First-principles data

With r²SCAN, we obtain for Zr₆CdTl (Fm3̄m) a shear modulus of 50 GPa and a Young's modulus of 129 GPa. Calculations on Mn₂Sc₂O₇ (Fd3̄m) with r²SCAN yield a density of 4.72 g/cm³, an energy above competing phases of -25 meV/atom and a cohesive energy of 6.00 eV/atom. With r²SCAN, at 300 K with vibrations, we obtain for Fe₉Co₇ (Pm3̄m) a volume at 300 K with vibrations by r2SCAN of 11.55 Å³ per atom. With r²SCAN with independent particles and HSE06's gap, at 589 nm, we obtain for Zn(N₃)₂ (zinc azide) (C2) a birefringence at 589 nm, if that lies below the direct gap of 0.700 and a refractive index at 589 nm, if that lies below the direct gap of 1.90. Calculations on MgPdAu4 (C2/m) with r²SCAN yield a formation energy of -0.33 eV per atom. Calculations on YZr2Sn (Fm-3m) with r²SCAN yield a chroma C* of 8, a lightness L* of 76, a redness a* of 1, a yellowness b* of 8, a least plasma energy over polarisations of 2.53 eV and a ratio of the second-greatest to the greatest of the three principal plasma energies of 0.89. With r²SCAN, we obtain for IrF4 (Fdd2) a density of 6.96 g/cm³, an energy above competing phases of 0 meV/atom and a cohesive energy of 3.71 eV/atom. With strained cells' stresses (r²SCAN+rVV10), we obtain for K₂SrMgSb₂ (Pmc2₁) a longitudinal modulus, as AMSET was given it of 48 GPa. With HSE06 with spin-orbit coupling, we obtain for Cu(NH₃)Cl (I2₁3) a spin splitting at the conduction edge in HSE06 of 0.000 meV, a band gap with spin-orbit coupling in HSE06 of 3.66 eV, a spin splitting at the valence edge in HSE06 of 0.000 meV, a linear coefficient of the valence edge's spin splitting in HSE06 of 0.00 eV Å, a linear coefficient of the conduction edge's spin splitting in HSE06 of 0.00 eV Å and an excess of the least direct gap over the band gap with spin-orbit coupling in HSE06 of 0.90 eV. With r²SCAN+D4, we obtain for Cd₃I₂ (C2/m) a net magnetic moment of 0.00 μB per atom. Calculations on PrMoN₂ (Pnma) with r²SCAN (remark: without scattering by electrons; metallic, and in good metals electrons carry most of the heat; the lattice part leaves out scattering by electrons, so may be too high) yield a lattice thermal conductivity along a at 300 K by the Boltzmann equation in r2SCAN of 7.83 W/(m K), a lattice thermal conductivity along b at 300 K by the Boltzmann equation in r2SCAN of 17.80 W/(m K), a lattice thermal conductivity along c at 300 K by the Boltzmann equation in r2SCAN of 5.34 W/(m K), a mean lattice thermal conductivity with one isotope of each element at 300 K by the Boltzmann equation in r2SCAN of 10.57 W/(m K) and a lattice thermal conductivity in its best direction at 300 K by the Boltzmann equation in r2SCAN of 17.80 W/(m K). Calculations on the (0001) surface of Zr9Mo4B (P63/mmc) with r²SCAN yield a work function of 3.33 eV. Calculations on Rb2HgSnTe4 (I-42m) with r²SCAN yield a lattice thermal conductivity in its best direction at 300 K by the Boltzmann equation in r2SCAN of 0.83 W/(m K). With vdW-DF3-opt2, we obtain for TlGeS (R3̄m) a volume of 26.7 Å³ per atom. With r²SCAN, we obtain for the K₂Ca₂Ge₂O₇ (101̄0) surface (P3̄1m) a surface energy of 0.80 J/m². With r²SCAN, we obtain for InTa₃N₄ (Pm3̄m) a volume of 11.2 Å³ per atom.